First-principles data

one adsorbed Cl atom on an Cu(110) substrate was studied in r2SCAN+rVV10, where its d<sub>min</sub>(adatom–Cu) at the lowest-energy adsorption site equals 2.25 angstrom, its adatom height at the lowest-energy site, relative to the outermost atom of the clean surface equals 1.96 angstrom, its atoms-in-molecules (AIM) charge at the lowest-energy site equals -0.58 e and its absolute Hirshfeld spin moment of the adatom at its most stable site equals 0.00 μB.